Calculated properties

r2SCAN with independent particles and HSE06's gap gives Si₃F₁₀ (No. 5) an Abbe number (νd) of 10.0, a high-frequency dielectric constant ε∞ in the independent-particle approximation of 1.77, a maximum theoretical power conversion efficiency (PCE) of a solar absorber layer 500 nm thick of 2.5 % and an absorption coefficient at 589 nm of 0.00 per μm.
r2SCAN meta-GGA gives niobium diphosphide (No. 12) an E_f of -0.77 eV/atom.
r2SCAN with independent particles and HSE06's gap, at 589 nm gives KNbO2 (P63/mmc) a double refraction at 589 nm (if that is longer than the direct-gap wavelength) of 1.357 and a refractive index at 589 nm (for photon energies below the direct gap) of 3.15.
HSE06 hybrid DFT predicts that potassium copper vanadium oxide (K₂CuV₂O₇) (No. 113) has a calculated direct band gap of 3.65 eV.